Simulation summary

amorphous In-Ga-Zn oxide (In:Ga:Zn = 2:1:3), O atom (bonded to 1 In and 3 Zn; to 2 In and 2 Zn without the defect; 3.09 Å from the defect) at an O vacancy (charge 0; the missing O was bonded to 1 Ga and 3 Zn; nearest metals Ga at 1.6 Å, Zn at 1.7 Å, Zn at 1.9 Å, Zn at 2.4 Å and Zn at 3.4 Å) by HSE06 on r²SCAN geometries (remark: such values missed their lab check; a learned potential made the glass) => ¹⁷O quadrupole coupling constant (C_Q) 2.26 MHz
hydroxyl-terminated monoclinic HfO2(-111) with 2.3 terminal and 2.3 bridged OH per nm², band of the O-H stretch of hydrogen-bonded OH bonded to two Hf (the 2nd highest in wavenumber of 3 such; one mode per cell) at the reacting site after the step O-H* + TaCl5 → O-TaCl4* + HCl, cell covering 1.3 square nanometres by rev-vdW-DF2 (remark: the product may have lower forms) => bond length averaged over the stretching bonds 1.001 Å
gas-phase formation of W(SiHCl2)Br4 and HBr from WBr5 and SiH2Cl2 by silylation by transition-state theory with Eckart tunneling on PBE0-D3(BJ)//ωB97X-D3(BJ) (remark: not checked against measurements; strong spin-orbit coupling is left out) => decadic logarithm of the reaction rate constant in cm³ per molecule per second at 100 °C in the high-pressure limit -28.1, decadic logarithm of the reaction rate constant in cm³ per molecule per second at 200 °C in the high-pressure limit -25.3, decadic logarithm of the reaction rate constant in cm³ per molecule per second at 300 °C in the high-pressure limit -23.5, decadic logarithm of the reaction rate constant in cm³ per molecule per second at 400 °C in the high-pressure limit -22.2
amorphous mixed oxide of indium, gallium and zinc in the atomic proportions 3:1:2, O atom (bonded to 3 In and 1 Zn; 2.02 Å from the defect) at interstitial H (charge -1; as a hydroxyl; nearest metals Ga at 2.3 Å, In at 2.6 Å, In at 2.8 Å, In at 2.8 Å and Ga at 3.0 Å) by LAK on r²SCAN geometries (remark: such values missed their lab check; a learned potential made the glass; it may ionize in a larger cell; metals trap two of the electrons, and in HSE06 such forms are almost never as stable as charge +1) => ¹⁷O quadrupole coupling constant (C_Q) 3.45 MHz
reaction (Cp)* → CHCHCHCHCH* on Co/Si-terminated CoSi2(110) by harmonic transition-state theory on rev-vdW-DF2 (remark: this method missed its lab check on barriers) => log10 of the forward rate constant in s⁻¹ at 200 °C 5.4, log10 of the forward rate constant in s⁻¹ at 300 °C 6.9, log10 of the forward rate constant in s⁻¹ at 400 °C 7.9, log10(k_rev/s⁻¹) at 300 °C 5.8
layered hexagonal polymorph of Al0.75Sc0.25N (kept unbuckled) containing 4.17% calcium in its cation sublattice and 4.17% oxygen in its anion sublattice, no applied stress, one SQS realization with cell contents Al34Sc12Ca2N46O2 by r²SCAN+rVV10 => volume per cation site 21.73 Å³, lattice parameter ratio c/a 1.266
layered hexagonal (held flat) ZnS with Mg on 4.17% of the cation sites, stress-free, one quasi-random Zn46Mg2S48 cell by PBEsol (remark: not checked against measurements) => energy referenced to the wurtzite polymorph 327.1 meV per formula unit
gaseous OF2, name: oxygen difluoride by G0W0@ωB97X-D3(BJ)//ωB97X-D3(BJ) (remark: not checked against measurements) => BE of occupied level 6 (levels counted from the highest, degeneracies grouped) 21.2 eV, BE of occupied level 7 (levels counted from the highest, degeneracies grouped) 30.4 eV, BE of occupied level 8 (levels counted from the highest, degeneracies grouped) 39.0 eV
reaction Mo(CH2CHCH2)Cp(CO)2* → Mo(CH2CHCH2)(CO)2* + (Cp)* on Mo(321) precovered with 1.8 (Cp) per nm², 1.67 nm² of surface per periodic cell by harmonic transition-state theory on optB88-vdW//rev-vdW-DF2 (remark: the same calculation in rev-vdW-DF2 missed its lab check on clean surfaces' barriers; an adsorbate's ring lies on the surface, and has nearly left its metal; it may split as it lands; the barrier may be far too high, as the path may not begin at the reactant's lowest pose; a lower path, on which other bonds change too, may exist; only an estimate, as no saddle converged; may be too fast, as any rise to the separated fragments isn't counted) => log10 of the forward rate constant in s⁻¹ at 200 °C -35.2, log10 of the forward rate constant in s⁻¹ at 300 °C -26.3, log10 of the forward rate constant in s⁻¹ at 400 °C -20.1
gaseous PH2(CF3), name: (trifluoromethyl)phosphine by G0W0@ωB97X-D3(BJ)//ωB97X-D3(BJ) => BE of occupied level 7 (levels counted from the highest, degeneracies grouped) 18.6 eV
near-interface Si vacancy in Si2N2O/Si(001), 3.5 Å on the Si side of interface 1, site bonded to 4 Si atoms by HSE06 (remark: one site in one model; one charge is only metastable; a nearby site is lower; a lower state of another sort isn't counted; a broken-symmetry spin state; this method missed its lab check) => (+2/+1) charge transition level above the Si VBM -0.28 eV, E_CBM(Si) − ε(+2/+1) 1.41 eV, (+2/+1) charge transition level above the a-Si2N2O VBM 1.21 eV, (+2/+1) charge transition level below the CBM of amorphous Si2N2O 3.80 eV
single bismuth adatom on the fluorine-terminated (111) surface of silicon (one fluorine atom per top-layer atom) by transition-state theory on r²SCAN+rVV10 (remark: this method missed its lab check on barriers; the search for paths was incomplete; the adatom is metastable, as it's lower once it enters or rearranges the surface; an idealized termination; the prefactor is assumed, and may be tenfold off; only a scale, as the barrier is under 3 kT) => hopping rate per path in the easiest direction at 25 °C 4.2e+12 s⁻¹, hopping rate per path in the easiest direction at 100 °C 5.7e+12 s⁻¹, hopping rate per path in the easiest direction at 250 °C 8.7e+12 s⁻¹, hopping rate per path in the easiest direction at 400 °C 1.2e+13 s⁻¹
NH2N/Ir(100) by r²SCAN+rVV10//rev-vdW-DF2 (remark: the same calculation in rev-vdW-DF2 missed its lab check) => formation energy relative to NH3(g) and H2(g) 0.80 eV
amorphous In-Ga oxide (In:Ga = 1:5), O atom (bonded to 3 Ga at 1.87 to 1.99 Å), defect-free, quenched sample 4 by r²SCAN with semicore states (remark: such values missed their lab check; a learned potential made the glass) => ¹⁷O quadrupole coupling constant (C_Q) 3.36 MHz
bare W(110), C atom (in C6H14N; bonded to H, N and 2 C; one of 2 alike) of the adsorbed product of the step SiH3(NiPr2) → SiH3* + NiPr2*, coverage 0.88 per nm² by PBEsol ΔSCF on r²SCAN+rVV10 geometries (remark: not checked against measurements; the product may have lower forms) => core-level C 1s binding-energy shift (relative to C bonded to H, N and 2 C in gaseous SiH3(NiPr2), after adding the adsorbate-free surface's work function) -0.96 eV
SiH3N(CH3)2* → N(CH3)2* + SiH3* step on a mixed Ru/Si-terminated CsCl-type RuSi(110) slab carrying 14.4 extra Si atoms per nm², 0.97 nm² of surface per periodic cell by harmonic transition-state theory on RPBE//rev-vdW-DF2 (remark: the surface itself rearranges) => log10(k_rev/s⁻¹) at 300 °C, per site at unit coverages -2.5
carbon in Fd-3m, #227, cleavage through a sheet of interstitial H in the (111) plane, 36.48 H atoms/nm² (2 per primitive in-plane cell), charge-neutral supercell, cleaved between atomic layers 1.54 Å apart by HSE06 on r²SCAN geometries (remark: not checked against measurements; the guests by themselves already part the crystal) => change in relaxed cleavage energy per hydrogen atom (energy of segregation from the crystal to the cleaved surface, negative means embrittlement) -1.82 eV, relative shift of the relaxed separation work from the pure-crystal value -100.2 %, relaxed work of separation W_sep (both surfaces combined) -0.016 J m⁻²
initially bare InP(110), after adsorbing 2.7 Cl per nm², 1.47 nm² cell by r²SCAN+rVV10 (remark: a rebuilt layer, which a real surface needn't reach) => mean atoms-in-molecules (AIM) charge by Bader partitioning for added Cl with In coordination number 2 -0.63 e, mean Cl-In bond length for added Cl bonded to 2 In 2.560 Å
the reactant complex of the gas-phase reaction Hf(CH3O)3Cp + SiH(OSiH3)3 → Hf(Si(OSiH3)3)(CH3O)3 + CpH, singlet; second reactant: a molecular model of a hydride; surface modeled: silica by ωB97X-D3(BJ) => H-C internuclear distance for the bond formed in going from reactants to products 3.23 Å, Mayer bond index of the H-C bond that the reaction creates 0.00
bare AlN(10-10), Ti atom (in C6H18N3Ti; bonded to 3 N, and to 2 N of the surface) of the adsorbed product of the step Ti(NMe2)4 → Ti(NMe2)3* + NMe2*, coverage 1.08 per nm² by PBEsol ΔSCF on r²SCAN+rVV10 geometries (remark: not checked against measurements; the product may have lower forms; less sure, as electrons probably drifted into a level that the hole pulls down; less sure for a transition metal in a compound) => core-level Ti 2p3/2 binding-energy shift (relative to Ti bonded to 4 N in gaseous Ti(NMe2)4) 0.80 eV
rhodium monosilicide in P2_13, #198, free-standing 1.3 nm diameter [111] nanowire, 84 atoms per unit cell, composition Rh42Si42 by r2SCAN (remark: partly reconstructed from the ideal cut) => average relaxation-induced bond strain with respect to the ideal as-cut geometry -0.7 %, largest center-to-center distance between atoms across the nanowire 12.5 Å
the gas-phase abstraction Ta(CH3O)5 + CH3 → Ta(CH3O)4(HCHO) + CH4 by ωB97X-D3(BJ) => activation entropy at 298 K and 1 bar relative to the separated reactants on the doublet surface -149.6 J/(mol K), ΔZPVE from the separated reactants to the doublet TS -1.7 kJ mol⁻¹
gaseous MnCp(CO)2(NH3), name: amminedicarbonyl(cyclopentadienyl)manganese by ωB97X-D3(BJ) => Hirshfeld charge on Mn 0.01 e, Hirshfeld charge of the cyclopentadienyl ligand -0.03 e, Hirshfeld partial charge on each coordinated CO -0.12 e, net charge on the ammine ligand from Hirshfeld population analysis 0.26 e
bond-breaking step CH3CH(CH3)OH* → CH3CH(CH3)O* + hydrogen adatom on ruthenium (0001) with a preadsorbed CH2CHCHCH2 density of 2.0 nm⁻², 1.02 nm² of surface per periodic cell by harmonic transition-state theory on rev-vdW-DF2 (remark: this method missed its lab check on clean surfaces' barriers; may be too fast, as any rise to the separated fragments isn't counted) => log10 of the forward rate constant in s⁻¹ at 200 °C 9.4, log10 of the forward rate constant in s⁻¹ at 300 °C 10.1, log10 of the forward rate constant in s⁻¹ at 400 °C 10.5